Computed values

Nb6Si5 (C2/c) was studied in PBEsol, where its mean density of states in a window of roughly ±0.4 eV centred on EF equals 0.532 states/eV per atom.

Within PBEsol, a sulfur atom occupying a tellurium lattice site (S_{Te}) (6-fold site) in Nb3Te4 (P63/m) (1 of 16 replaced) is found to have a mean density of states in a window of roughly ±0.4 eV centred on EF of 0.424 states/eV per atom.

A neutral vacant aluminum site (Va_{Al}) (site 5 of 6) in Al6NiIrRu4 (P4mm) (48 atoms per supercell) was studied in HSE06, where its mean density of states in a window of roughly ±0.4 eV centred on EF equals 0.434 states/eV per atom.

Within LDA, Cu4Y3Si2 (C2/m) is found to have a mean density of states in a window of roughly ±0.4 eV centred on EF of 0.508 states/eV per atom.

molybdenum diphosphide (Cmc21) was studied in rev-vdW-DF2, where its mean density of states in a window of roughly ±0.4 eV centred on EF equals 0.186 states/eV per atom.

TaHf2S4Te2 (P3m1) was studied in HSE06+D3(BJ), where its mean density of states in a window of roughly ±0.4 eV centred on EF equals 0.285 states/eV per atom.

VNb3Ta2C3 (P3m1) was studied in r2SCAN+SOC, where its mean density of states in a window of roughly ±0.4 eV centred on EF equals 0.372 states/eV per atom.

HfWCr4 (F-43m) was studied in rSCAN, where its mean density of states in a window of roughly ±0.4 eV centred on EF equals 0.990 states/eV per atom.